First-principles data

SnGa₂Si₃O₁₁ (P1, #1) | MACE-MPA-0+D3(BJ) (machine-learned potential) | K_0: 50 GPa
Ga₃Co₄W (P4/mmm, #123) | HSE06 (remark: doubtful: a missing or small moment may come from starting with too little spin, or none) | DOS within ~0.2 eV of E_F: 0.182 states/eV per atom
Zn₃STe₂ (P3m1, #156) | PBEsol (remark: doubtful: the gap is so narrow that the bands may be inverted) | electron band mass: 0.11 m_e
Al₂In₄N₅As (P3m1, #156), on the lattice of In4Ga2N5As | HSE06 | DOS within ~0.4 eV of E_F: 0.099 states/eV per atom
Ga₃BAs₄ (P3m1, #156) | LDA | DOS within ~0.2 eV of E_F: 0.022 states/eV per atom
In₅As₃S₃ (Pmm2, #25), +1.2% biaxial strain in the (010) plane | HSE06 | maximum distance from S to its first-shell neighbors: 2.570 Å | strain perpendicular to the (010) plane: -0.507 %
Ir₅MoSi₄ (P4/mmm, #123) | MS-B86bl | DOS within ~0.2 eV of E_F: 0.412 states/eV per atom
copper(I) telluride (Cmcm, #63) | r²SCAN+D3(BJ) | DOS within ~0.2 eV of E_F: 0.403 states/eV per atom | G_VRH: 12.96 GPa | E_VRH: 34.15 GPa | total energy with respect to the C2/m structure: 81.50 meV/atom | Poisson's ratio (Voigt–Reuss–Hill average): 0.318